DFT results

PZT 50/50 (No. 123), input structure: Cmmm, pressure: 5 GPa by PBEsol → enthalpy difference with respect to the P4/mmm structure 0.000 meV/atom
Rh2O3(III)-type indium oxide by SevenNet-0 (machine-learned potential) → E_form -1.59 eV per atom [experiment: In2O3 (Ia-3): formation enthalpy -222.47 kcal/mol (298 K)]
MgZn4S5 (R3m), -1.5% biaxial strain in the (0001) plane by PBEsol → atomic volume 19.5 Å³/atom
BaAl2HfO6 (No. 155) by PBE (remark: doubtful: it includes the strain energy of another functional's geometry) → E_form -2.85 eV per atom
KFeCl4 (P21/c), spins alternating (010) planes by PBE0 → total magnetic moment per atom 0.00 Bohr magnetons per atom
rutile SnO2 (P42/mnm), +1.12% shear strain between [100] and [001] by PBEsol → hole effective mass m_h* harmonically averaged over directions 1.387 mₑ, strain energy 0.435 meV/atom, shear stress 0.998 GPa
InSbTe3, 2D slab, in the BiSbTe3 lattice by PBEsol (remark: doubtful) → VBM depth below vacuum 4.96 eV
SnSiO4 (P2), +2.4% biaxial strain in the (100) plane by HSE06@PBE → calculated band gap 3.97 eV
MoReS3Se (No. 156), +0.5% isotropic strain within the (0001) plane by PBE+D3(BJ) → unit cell dimension a 3.151 angstrom, unit cell dimension c 12.30 angstrom, calculated density 7.183 g/cm³, mean nearest-neighbor separation 2.418 angstrom, shortest Mo–X distance (X in the first shell) 2.401 angstrom, longest Mo–X distance (X = first-shell neighbor) 2.403 angstrom
ordered Hf0.25Zr0.75C (No. 123), -0.5% isotropic strain within the (001) plane by PBEsol → perpendicular strain ε_⊥ along the (001) normal 0.213 %
BaCd2S3 (No. 65), at 2 gigapascals by MACE-MPA-0 (machine-learned potential) → atomic volume 27.0 Å³/atom
Ta4WN5 (No. 187) by PET-OMat-S (machine-learned potential) → second-order elastic constant C44 169.7 GPa, polycrystalline Poisson's ratio ν (Hill average) 0.252, longitudinal wave velocity of the polycrystalline aggregate 6.408 km/s, speed of sound (shear waves, polycrystal) 3.690 km/s, θ_D^el 551.0 K
TiVP2S6, sheet, -0.8% biaxial strain in its plane by PBE (remark: doubtful) → work function φ 4.17 eV
BaCdMn2O6 (P-6m2) by r²SCAN → maximum local spin moment 2.840 μ_B
ordered Hg0.5Zn0.5S (No. 156), P3m1 atomic arrangement with 38% mixed pairs by PBEsol → total energy minus that of the P3m1 configuration in which 25% of pairs are unlike 0.188 meV/atom
Ga2Al2NAs3 (No. 160) by PBE+D3(BJ) → electronic DOS in a window of about ±0.2 eV centered on the Fermi energy 0.078 states/eV per atom